First-principles data

- tetragonal Al<sub>2</sub>ScN<sub>3</sub> (I-4m2), -2.25% uniaxial strain along [100]: r2SCAN E<sub>strained</sub> − E<sub>unstrained</sub> 5.147 meV per atom, stress along the uniaxial loading direction (positive for tension) -6.220 GPa
- rhombohedral Cd<sub>4</sub>HgS<sub>2</sub>Te<sub>3</sub> (R3m): Stillinger-Weber (force field) min. optical phonon freq. at Γ (imag. as negative) 31.32 1/cm
- In4Al2As3P3 (P3m1): PBEsol min. optical phonon freq. at Γ (imag. as negative) 32.24 1/cm
- tetragonal Zr<sub>4</sub>Sc (I4/m): r²SCAN+SOC density of electronic states g(E) within roughly 0.2 eV on either side of the Fermi level 1.428 states/eV per atom
- cubic Si<sub>4</sub>C<sub>3</sub>Ge (P-43m): PBEsol (remark: doubtful) intrinsic resistivity at 300 K 40 micro-ohm cm
- tetragonal GaTlLi<sub>2</sub>Te<sub>4</sub> (I-4), +2% uniaxial strain along [001]: r2SCAN average volume per atom 32 Å^3/atom
- cubic ZrHf<sub>3</sub>C<sub>4</sub> (Pm-3m): PBEsol density of electronic states g(E) within roughly 0.4 eV on either side of the Fermi level 0.148 states/eV per atom, G<sub>VRH</sub> 187.2 GPa, E<sub>VRH</sub> 449.6 GPa, max. Γ phonon freq. (computed cell) 575.9 1/cm, formation energy referenced to the Fm-3m phases of ZrC and HfC 3.406 meV per atom, ν (Hill average) 0.201
- tetragonal BeMgGe<sub>2</sub>As<sub>4</sub> (I-4): PET-OMAD-S (machine-learned potential) (remark: without LO-TO splitting) highest-frequency Γ mode without LO–TO splitting 486 1/cm
- tetragonal ZrYAs (P4/nmm): PBEsol bulk resistivity × MFP, basal plane 10.32 10⁻¹⁶ Ω m², ρ × λ parallel to the c axis 32.08 10⁻¹⁶ Ω m², ν (Hill average) 0.282, longitudinal sound velocity v<sub>l</sub> (polycrystalline) 5.086 km s⁻¹, polycrystalline shear wave velocity 2.801 km s⁻¹, Debye temperature from elastic constants 333.6 K
- hexagonal Li<sub>6</sub>AsBi (P-6m2): r²SCAN+SOC (remark: doubtful: the gap is so narrow that the bands may be crossed or inverted) calculated minimum direct band gap 0.957 eV
- tetragonal Ga<sub>2</sub>In<sub>5</sub>P<sub>7</sub> (I-4m2): PBEsol Debye temperature from elastic constants 322.8 K
- ScIn6GaN8 (P3m1): PBEsol elastic constant C<sub>33</sub> 230.2 GPa, elastic constant C<sub>44</sub> 48.38 GPa, ν (Hill average) 0.328, longitudinal sound velocity v<sub>l</sub> (polycrystalline) 5.782 km s⁻¹, polycrystalline shear wave velocity 2.925 km s⁻¹, Debye temperature from elastic constants 397.7 K
- rhombohedral CdPb<sub>3</sub>Se<sub>3</sub>Te (R3m): r2SCAN average volume per atom 29 Å^3/atom
- orthorhombic Ru<sub>2</sub>MoNb<sub>3</sub> (Cmmm), +1.5% biaxial strain in the (001) plane: r2SCAN density of electronic states g(E) within roughly 0.2 eV on either side of the Fermi level 0.686 states/eV per atom, E<sub>strained</sub> − E<sub>unstrained</sub> 9.065 meV per atom, mean in-plane stress σ<sub>∥</sub> (positive = tensile) 6.037 GPa
- wurtzite cadmium monosulfide: r2SCAN min. optical phonon freq. at Γ (imag. as negative) 41.99 1/cm, mean κ<sub>lat</sub> (T = 300 K) 14.63 W/m-K, phonon thermal conductivity κ<sub>ph</sub> in the plane normal to c at room temperature 14.37 W/m-K, c-axis lattice thermal conductivity at room temperature 15.14 W/m-K, isotopically pure lattice thermal conductivity κ<sub>pure</sub> at room temperature, averaged over x, y and z 15.41 W/m-K; vs experiment: thermal conductivity = 15.9 W/(m K) (287 K), thermal conductivity = 14 W/(m K) (greenockite, in the basal plane), thermal conductivity = 16 W/(m K) (greenockite, along c)
- trigonal Mo<sub>3</sub>S<sub>5</sub>Te (P31m), on the lattice of Hf3S5Te: mTASK (remark: doubtful: a control may not isolate what it is meant to, or may not be quite as described) density of electronic states g(E) within roughly 0.2 eV on either side of the Fermi level 0.489 states/eV per atom